When ordered RuCl₁.₅Br₁.₅ (Pm, #6) (-0.5% biaxial strain in the (001) plane) is calculated with PBE (remark: doubtful), the density of states within about 0.4 eV of the Fermi level is 0.592 states/eV per atom.